DFT results

Q: What does r2SCAN+rVV10 give for a free-standing (001) film of 10 cation layers cut from rutile (P42/mnm) TiO2 (2×2 cell, with 8 H2O taken up on each face per 84 Å² cell) (remark: not checked against measurements)?
A: The tensile (+) or compressive (−) surface stress along the cell's 9.17 Å axis is -1.27 N/m, the surface stress σs perpendicular to the 9.17 Å cell vector (negative if compressive) is -1.49 N/m and the magnitude of the surface shear stress along the 9.17 Å cell edge is 0.03 N/m.